formula	system	functional	Wiberg bond index of the Ge–N bond to the leaving group	IAO net charge q(Ge) of the central atom [e]	IAO charge on the leaving N [e]	Ge-O Wiberg bond order (new bond)
third intermediate in the aqueous cleavage of the Ge-N bond of GeF3-NH2 (a cluster model of the oxidised surface of a nitride of Ge) by water	3 further explicit waters, in pure water, associative path; at this point: adduct	ωB97M-V/SMD//B3LYP-D4	0.58	1.85	-0.76	0.83